Calculated properties

compound; symmetry; method; remark; result; lab value
tin disulfide; Pbca; DFT (r2SCAN); -; "theoretical density 4.617 g/cm3; mean NN distance 2.511 Å; a 6.477 Å; cell length b 6.855 Å; c-axis length 11.85 Å; average distance from the Sn site to its 7 nearest neighbors 2.766 Å"; SnS2 (berndtite, P-3m1): density = 4.5 g/cm³ (synthetic)
TiNb5C3; R3; DFT (r2SCAN); -; "theoretical density 7.268 g/cm3; mean NN distance 2.176 Å; a 5.399 Å; c-axis length 14.89 Å; average distance from the Nb site to its 3 nearest neighbors 2.191 Å"; -
potassium hexafluoroarsenate; R-3; DFT-PBEsol; -; "theoretical density 2.764 g/cm3; mean NN distance 1.886 Å; a 5.567 Å; c-axis length 15.31 Å; average distance from the K site to its 6 nearest neighbors 2.682 Å"; -
ZrV3C4; Pmm2; DFT (r2SCAN); -; "theoretical density 4.882 g/cm3; mean NN distance 1.965 Å; a 3.283 Å; cell length b 6.618 Å; c-axis length 4.572 Å; average distance from the Zr site to its 4 nearest neighbors 2.191 Å"; -
TiSn2Se4S2; C2/m; r2SCAN+D3(BJ); -; "theoretical density 5.104 g/cm3; mean NN distance 2.562 Å; a 13.59 Å; cell length b 3.692 Å; c-axis length 8.994 Å; lattice angle β of the conventional cell 106.4 degrees"; -
Hf2N2O; I4/mmm; DFT (r2SCAN); -; "theoretical density 7.767 g/cm3; mean NN distance 2.016 Å; a 3.981 Å; c-axis length 10.82 Å; average distance from the Hf site to its 5 nearest neighbors 2.094 Å"; -
In2STe2; Imm2; DFT (r2SCAN); -; "theoretical density 5.043 g/cm3; mean NN distance 2.582 Å; a 4.395 Å; cell length b 12.79 Å; c-axis length 6.055 Å; average distance from the In site to the atoms in its nearest-neighbour shell 2.422 Å"; -
CdBe4S5; I-4m2; DFT (r2SCAN); -; "theoretical density 3.151 g/cm3; mean NN distance 2.162 Å; a 3.536 Å; c-axis length 26.03 Å; average distance from the Be site to its 4 nearest neighbors 2.129 Å"; -
CdMn3Te4; P-43m; hybrid DFT (HSE06); not the ground state; "theoretical density 4.880 g/cm3; mean NN distance 2.784 Å; a 6.447 Å; mean bond length at the Cd site for 4-fold coordination 2.842 Å; mean bond length at the Mn site for 4-fold coordination 2.775 Å"; -
Al3Mo3Nb2TaTi3; Cmm2; DFT (r2SCAN); -; "theoretical density 7.423 g/cm3; mean NN distance 2.745 Å; a 4.624 Å; cell length b 13.87 Å; c-axis length 6.133 Å; mean bond length at the Nb site for 14-fold coordination 2.966 Å"; -
BiSr3O; Pm-3m; DFT (r2SCAN); -; "theoretical density 5.835 g/cm3; mean NN distance 2.804 Å; a 5.178 Å; average distance from the Bi site to its 12 nearest neighbors 3.661 Å"; -
TiWZrN2; Cc; DFT (r2SCAN); -; "theoretical density 9.584 g/cm3; mean NN distance 2.107 Å; a 9.067 Å; cell length b 5.286 Å; c-axis length 5.996 Å; lattice angle β of the conventional cell 122.2 degrees"; -